Calculated properties

Compound, System, Theory, Remark, Result
gas-phase reaction ZrCp(NMe2)3 + NH3 → Zr(NH2)(NMe2)3 + CpH, -, transition-state theory on PBE0-D3(BJ), not checked against measurements; the barrier from the reactants' complex may be much higher, log10 of the pseudo-first-order rate constant in s⁻¹ at 100 Pa of co-reactant and 200 °C -10.1; log10 of the pseudo-first-order rate constant in s⁻¹ at 100 Pa of co-reactant and 300 °C -7.9; log10 of the pseudo-first-order rate constant in s⁻¹ at 100 Pa of co-reactant and 400 °C -6.4
gas-phase reaction Te(OiPr)2 + NH3 → Te(NH2)(OiPr) + iPrOH, -, transition-state theory on ωB97M-V//PBE0-D3(BJ), not checked against measurements; the barrier from the reactants' complex may be much higher, log10 of the pseudo-first-order rate constant in s⁻¹ at 100 Pa of co-reactant and 200 °C -7.0; log10 of the pseudo-first-order rate constant in s⁻¹ at 100 Pa of co-reactant and 300 °C -5.4; log10 of the pseudo-first-order rate constant in s⁻¹ at 100 Pa of co-reactant and 400 °C -4.3
the gas-phase reaction Ge(NEt2)4 + NH3 → Ge(NH2)(NEt2)3 + HNEt2, -, transition-state theory on PBE0-D3(BJ), not checked against measurements; the barrier from the reactants' complex may be much higher, log10 of the pseudo-first-order rate constant in s⁻¹ at 100 Pa of co-reactant and 200 °C -13.8; log10 of the pseudo-first-order rate constant in s⁻¹ at 100 Pa of co-reactant and 300 °C -11.1; log10 of the pseudo-first-order rate constant in s⁻¹ at 100 Pa of co-reactant and 400 °C -9.1
the gas-phase reaction AsI3 + NH3 → AsI2(NH2) + HI, -, transition-state theory on CCSD(T)//PBE0-D3(BJ), not checked against measurements; the saddle lies below the separated products; the barrier from the reactants' complex may be much higher, log10 of the pseudo-first-order rate constant in s⁻¹ at 100 Pa of co-reactant and 200 °C -3.4; log10 of the pseudo-first-order rate constant in s⁻¹ at 100 Pa of co-reactant and 300 °C -2.3; log10 of the pseudo-first-order rate constant in s⁻¹ at 100 Pa of co-reactant and 400 °C -1.5
gas-phase reaction Ir(C5Me5)(chd) + H2 → IrH(chd) + C5Me5H, "chd: 1,3-cyclohexadiene", transition-state theory on r2SCAN-D4//PBE0-D3(BJ), not checked against measurements; the saddle lies below the separated products; oxidative addition wasn't searched, log10 of the pseudo-first-order rate constant in s⁻¹ at 100 Pa of co-reactant and 200 °C -15.9; log10 of the pseudo-first-order rate constant in s⁻¹ at 100 Pa of co-reactant and 300 °C -11.2; log10 of the pseudo-first-order rate constant in s⁻¹ at 100 Pa of co-reactant and 400 °C -8.0
gas-phase reaction AlF3 + H2O → AlF2(OH) + HF, -, transition-state theory on ωB97M-V//PBE0-D3(BJ), not checked against measurements; the saddle lies below the separated products; the barrier from the reactants' complex may be much higher, log10 of the pseudo-first-order rate constant in s⁻¹ at 100 Pa of co-reactant and 200 °C 2.0; log10 of the pseudo-first-order rate constant in s⁻¹ at 100 Pa of co-reactant and 300 °C 2.3; log10 of the pseudo-first-order rate constant in s⁻¹ at 100 Pa of co-reactant and 400 °C 2.6
gas-phase reaction Zr(OMe)4 + HF → ZrF(OMe)3 + MeOH, -, transition-state theory on ωB97M-V//PBE0-D3(BJ), not checked against measurements; the reactants first form a complex; the barrier from the reactants' complex may be much higher; at the collision or kT/h limit, log10 of the pseudo-first-order rate constant in s⁻¹ at 100 Pa of co-reactant and 300 °C 6.9
gas-phase reaction Si2H6 + NH3 → SiH2(SiH3)(NH2) + H2, -, transition-state theory on ωB97M(2)//PBE0-D3(BJ), not checked against measurements; the barrier from the reactants' complex may be much higher, log10 of the pseudo-first-order rate constant in s⁻¹ at 100 Pa of co-reactant and 200 °C -15.6; log10 of the pseudo-first-order rate constant in s⁻¹ at 100 Pa of co-reactant and 300 °C -12.3; log10 of the pseudo-first-order rate constant in s⁻¹ at 100 Pa of co-reactant and 400 °C -9.9